DFT-r2SCAN predicts that K2ZrRe2N6 (space group C2/m) has an energy above the convex hull of 40 meV atom⁻¹, an E_coh of 5.28 eV atom⁻¹, a mass density of 5.41 g cm⁻³ and a formation energy with SOC of -0.613 eV atom⁻¹.
DFT-r2SCAN predicts that ScZr₄Rh (space group C2/m) has a Sc 3d contribution to N(EF) in states per eV per Sc atom of 0.46, a Zr 4d contribution to N(EF) in states per eV per Zr atom of 0.74 and a Rh 4d contribution to N(EF) in states per eV per Rh atom of 0.25.